Calculated properties

formula  space group  case  theory  remark  result
elemental tantalum (Ta)  Im-3m, cubic  vacancy-assisted diffusion of substitutional Re on Ta sites, path: the lowest for long-range travel  DFT-PBEsol  -  barrier height for migration 1.96 eV
amorphous HfO$_2$ on an amorphous SiO$_2$ substrate  -  added F atom (bonded to 2 Hf at 2.07 to 2.24 Å with an angle of 139°; 0.3 Å into the amorphous SiO2 from the interface) at an O vacancy with added 2 F (charge 0; 0.8 Å into the amorphous HfO2 from the interface) in a stack  HSE06 ΔSCF  atoms' shifts narrowly missed their lab check; one small model of the interface; includes a wider rearrangement of the stack  F 1s core-level binding energy referenced to the a-HfO$_2$ VBM (calibrated against one experimental line) 682.05 eV
a-HfO$_2$ with OH at 6.7 per nm², then chlorine-substituted (Cl for OH, 6.7 per nm²)  -  recoil ejection of HfCl4 from the surface, outward-normal kick to the whole HfCl$_4$ group incl. shared ligands, 2 Hf-O and 4 Cl-Hf bonds to the surface, Hf 2.37 Å below the highest atom, 1.19 nm² cell, 0 K  RPBE on r2SCAN geometries  not checked against measurements; a learned potential made the glass  rigid separation energy of neutral HfCl$_4$ from the surface (no atoms relaxed) 10.29 eV
amorphous Ga-Zn mixed oxide with a molar Ga-to-Zn ratio of 5:1  -  O atom (of those within 4 Å) whose 1s level changes most at an O vacancy (charge 0)  r2SCAN with half a core hole  such values missed their lab check; a learned potential made the glass; some sites include a lasting rearrangement of the glass  onset energy E$_{onset}$ of the O K absorption edge at 0.25 Mb (average of 32 site values, 1 eV broadening, calibrated against the measured ZnO peak) 532.36 eV; lower end of the range of oxygen K-edge onsets across 32 sites (defined at 0.25 Mb, 1 eV spectral broadening, energy axis calibrated with the measured ZnO peak) 531.56 eV; highest O K-edge XAS onset energy among 32 sites (at a cross section of 0.25 Mb, broadened by 1 eV, aligned to the experimental ZnO peak) 533.38 eV; SD (1σ) of the O K-edge XANES onset energy over 32 sites 0.47 eV; O K-edge onset for O bonded to 2 Ga (σ = 0.25 Mb, 1 eV broadening, calibrated to expt. ZnO peak, avg. of 3 sites) 531.78 eV; site-averaged oxygen K-edge X-ray absorption onset for the 14 atoms bound to 2 gallium and 1 zinc (taken at 0.25 Mb after 1 eV broadening and calibration to the experimental peak of ZnO) 532.36 eV
amorphous In-Ga mixed oxide with a molar In-to-Ga ratio of 3:1  -  O atom (bonded to 4 In; 3.65 Å from the defect) at interstitial H (charge +1; as a hydroxyl; nearest metals In at 2.4 Å, In at 2.6 Å, Ga at 2.8 Å, In at 2.8 Å and In at 3.0 Å)  HSE06 on r2SCAN geometries  such values missed their lab check; a learned potential made the glass; includes a lasting rearrangement of the glass; the sign means little, as η is near 1  nuclear quadrupole coupling constant C_Q of ¹⁷O -3.01 MHz
perovskite (BaZrO$_3$)_8 cell with Nd occupying 2 of the Ba positions and 1 more left vacant  -  lowest-energy arrangement found, fully relaxed cell, space group Pmm2, pseudocubic a ≤ b ≤ c  DFT (LDA)  not checked against measurements  cell parameter a 4.100 Å; unit-cell edge length b 4.101 Å; c-axis lattice constant 4.107 Å; unit-cell volume per formula unit (V/Z) 69.07 Å^3; average inter-octahedral bond angle at the shared anions 162.3 °
carbon-containing Σ = 5 (001) twist boundary in face-centred cubic Ir  -  interstitial dopant, areal concentration 2.71×10¹⁸ m⁻²  DFT-r2SCAN  -  shortest C-Ir contact 1.93 Å; C solute Bader net charge -0.51 e; Δδ$_n$ (normal expansion, relative to clean GB) 0.13 Å
BN  F-43m  S on N's site next to a vacancy of B, charge -1, spin 1/2, about C3v symmetry, nucleus: B with 4 N at 1.55 to 1.57 Å, 6.09 Å from the atom with the most spin, mean of 3 alike  DFT-HSE06  -  nuclear quadrupole coupling constant of ¹¹B -0.22 MHz; η$_Q$ 0.34; spin-up minus spin-down electron count in the atom's Voronoi cell 0.002 electrons; p-projected spin magnetization within the atom's PAW sphere 0.001 electrons
clean (2 × 1) Si(001) surface  -  band of the Ge-C stretch of CH3 bonded to Ge (mixed with the twist of GeH2 bonded to C and Si; 2 modes per cell) at the reacting site after the step GeH3CH3(g) → GeH2CH3* + H* (at the two atoms of one dimer (bare Si and bare Si)), simulation cell of 2.4 nm²  rev-vdW-DF2  the product may have lower forms  intensity-weighted ⟨ν̃_harm⟩ 567 cm⁻¹
amorphous 1:4:1 indium-gallium-zinc oxide  -  O atom (bonded to 2 Ga and 1 Zn; 3.12 Å from the defect) at an O vacancy (charge +2; the missing O was bonded to 1 Ga and 2 Zn; nearest metals Ga at 2.2 Å, Zn at 2.4 Å, Zn at 2.6 Å, Ga at 3.2 Å and Ga at 3.5 Å)  LAK on r2SCAN geometries  such values missed their lab check; a learned potential made the glass; includes a lasting rearrangement of the glass  nuclear quadrupole coupling constant C_Q of ¹⁷O 6.27 MHz
gaseous Ni(CO)4  -  name: tetracarbonylnickel  binary-encounter-Bethe (BEB) theory on G0W0 levels//ωB97X-D3(BJ)  not checked against measurements  σ$_{ion}$ (total, electron impact, 70 eV) 14.8 Å²; σ$_{ion}$ (total, electron impact, 100 eV) 15.5 Å²; σ$_{ion}$ (total, electron impact, 200 eV) 14.0 Å²; σ$_{ion}$ (total, electron impact, 500 eV) 9.24 Å²; σ$_{ion}$ (total, electron impact, 1000 eV) 5.91 Å²
W on Hf's site near the interface of amorphous HfO2 on monolayer WSe2  -  1.8 Å into the amorphous HfO2 from interface 1, at a site bonded to 5 O  HISS  one site in one model; shallow levels aren't counted; includes a wider rearrangement of the stack  most stable charge state for E$_F$ at the valence band maximum of monolayer WSe$_2$ 2 e; stable charge state with the Fermi level at the conduction band minimum of monolayer WSe$_2$ 0.00 e
reaction C2H2* → 2 CH* on Ru/Si-terminated CsCl-type RuSi(110) precovered with 14.4 Si per nm²  -  A = 0.97 nm²  harmonic transition-state theory on RPBE//rev-vdW-DF2  the barrier may be too high, as the path starts above the reactants' lowest state; the surface itself rearranges  log10 of the reactive sticking coefficient at 300 °C -6.3
amorphous In-Ga mixed oxide with a molar In-to-Ga ratio of 2:1  -  O atom (bonded to 3 In at 2.01 to 2.03 Å), defect-free, melt-quenched sample 6  HSE06 on r2SCAN geometries  such values missed their lab check; a learned potential made the glass  nuclear quadrupole coupling constant C_Q of ¹⁷O 5.64 MHz
antiferrodistortive strontium titanium oxide  -  Ir-on-Ti substitution, overall spin moment 1 μB when the defect charge is 0, 0 μB when it is -1  DFT-HSE06  depends on the cell's size; may include a distortion of the host itself; such values missed their lab check  lattice relaxation energy in charge state 0, starting from the relaxed structure of charge state -1 0.80 eV; dimensionless Huang–Rhys coupling constant S for the defect relaxing in charge state 0 from its charge -1 geometry 14; ħΩ (charge 0, 0/-1 configuration coordinate) 48 meV; lattice relaxation energy in charge state -1, starting from the relaxed structure of charge state 0 0.80 eV; dimensionless Huang–Rhys coupling constant S for the defect relaxing in charge state -1 from its charge 0 geometry 13; ħΩ (charge -1, 0/-1 configuration coordinate) 50 meV
zinc-blende SiGe  F-43m  B on Si's site next to interstitial F, an ordered alloy, charge -1, spin 1/2, about C3v symmetry, nucleus: Si with 4 Ge at 2.40 to 2.41 Å, 3.83 Å from the atom with the most spin, mean of 3 alike  DD-PBE0 on HSE06 geometries  this charge is never the stable one; probably depends on the cell's size  spin-up minus spin-down electron count in the atom's Voronoi cell 0.007 electrons